Simulation summary

1. RuPt (P4/mmm), on the lattice of FePt: PBEsol (remark: without LO-TO splitting) top optical phonon 248 cm-1